Computed values

Within r²SCAN+rVV10, the reaction O-H* + SbCl3 → O-SbCl2* + HCl (first ligand exchange) on α-cristobalite SiO2(101) with 4.9 single silanols per nm² (1.63 nm² cell) is found to have a d(Sb-O) of the new bond, product of 1.95 Å.